Simulation summary

[r²SCAN] Ag₂BiGaO₄ (No. 164): conduction-band effective mass = 0.39 mₑ
[r²SCAN] GeSc₂Se₂Te₂ (No. 119), +1% biaxial strain parallel to (001): conduction-band effective mass = 0.52 mₑ